Computed values

ScGaAl in P-6m2, W<sub>Sc</sub> center, 1 in 12
functional: PET-OMat-S (machine-learned potential)
energy of substitution: 2.77 eV

Sc<sub>2</sub>ZrAl<sub>6</sub> in P6/mmm, Ta<sub>Zr</sub> center, 1 in 6
functional: r²SCAN+SOC
energy of substitution: 1.42 eV

TaNbWCo9 in C2, V substituting for Nb, 1 in 4
functional: PET-OMat-S (machine-learned potential)
energy of substitution: 0.06 eV

orthorhombic ruthenium diboride, Ga<sub>Ru</sub> center, 1 in 8
functional: DFT (LDA)
remark: doubtful: it includes the strain energy of another functional's geometry
energy of substitution: 3.43 eV

Sr<sub>3</sub>Mg<sub>2</sub>In<sub>9</sub> in C2/m, Si<sub>In</sub> center (8-fold site), 1 in 18
functional: SevenNet-0 (machine-learned potential)
energy of substitution: 0.65 eV

Si4C3Ge in Pmm2, P substituting for C (site 2 of 2), 1 in 12
functional: SevenNet-0 (machine-learned potential)
energy of substitution: 0.44 eV

RbCl<sub>2</sub>F in Cm, S<sub>F</sub> center, 1 in 9
functional: DFT (PBEsol)
energy of substitution: 3.29 eV

SnSi5C6 in Cm, Ge substituting for Si (site 2 of 5), 1 in 15
functional: DFT (PBEsol)
energy of substitution: 1.08 eV

Co4GaAl3 in Pmmm, Fe substituting for Al (site 2 of 2), 1 in 12
functional: DFT (LDA)
remark: doubtful: it includes the strain energy of another functional's geometry
energy of substitution: 1.64 eV

Pd7InSb2As2 in C2/m, Ga substituting for As, 1 in 8
functional: optB88-vdW
remark: doubtful: it includes the strain energy of another functional's geometry
energy of substitution: 0.11 eV

PdAl in P2<sub>1</sub>3, Co<sub>Al</sub> center, 1 in 16
functional: hybrid DFT (HSE06)
energy of substitution: 1.70 eV

Cr3Si-type Ti<sub>3</sub>Pt, substitutional vanadium on the platinum site, 1 in 8
functional: BEEF-vdW
remark: doubtful: it includes the strain energy of another functional's geometry
energy of substitution: 2.95 eV

Zr3SnN in Cmcm, P substituting for N, 1 in 6
functional: DFT (r2SCAN)
energy of substitution: 1.24 eV

MnCo<sub>2</sub>Ge in Fm-3m, Fe<sub>Ge</sub> center, 1 in 8
functional: MACE-MPA-0 (machine-learned potential)
energy of substitution: 1.12 eV

Mg5Pt6Al in Immm, Ni substituting for Pt (13-fold site), 1 in 12
functional: hybrid DFT (HSE06)
remark: doubtful: it includes the strain energy of another functional's geometry
energy of substitution: 1.45 eV

TiAl3-type Pd<sub>3</sub>In, W<sub>In</sub> center, 1 in 8
functional: DFT (PBEsol)
energy of substitution: 1.62 eV